Computed values

PET-OMat-S (machine-learned potential) predicts that HfZrTi2Ta4Ge4 [Amm2, No. 38] (under 4 GPa pressure) has a volume per atom of 18 Å3/atom. r²SCAN gives Ca2AlBiO6 [I4/m] a volume per atom of 12 Å3/atom. HSE06 predicts that LiCuAl2Se4 [I-4, No. 82] has a volume per atom of 22 Å3/atom. r²SCAN gives SrIn2H2 [P-3m1, No. 164] a volume per atom of 20 Å3/atom. r²SCAN gives Nb2NiAl3 [R-3m, No. 166] a volume per atom of 15 Å3/atom. r2SCAN+D3(BJ)-ATM+SOC predicts that Ta8Cu [I4/mmm, No. 139] has a volume per atom of 17 Å3/atom. HSE06 predicts that SnGe [F-43m, No. 216] (under biaxial strain of +4.5% in the (001) plane) has a volume per atom of 30 Å3/atom. MS-PBEl gives HfCuNiAl [F-43m, No. 216] a volume per atom of 14 Å3/atom. HSE12s predicts that Si5CGe4 [I-4m2, No. 119] (under 6 GPa pressure) has a volume per atom of 18 Å3/atom. PBEsol predicts that W2GeP [Cmm2, No. 35] has a volume per atom of 14 Å3/atom. PET-OMAD-S (machine-learned potential) predicts that NbMoN [P4/nmm, No. 129] has a volume per atom of 12 Å3/atom. PET-MAD-S 1.6 (machine-learned potential) gives AlBAs2 [P-4m2, No. 115] (under biaxial strain of -1.5% in the (001) plane) a volume per atom of 18 Å3/atom.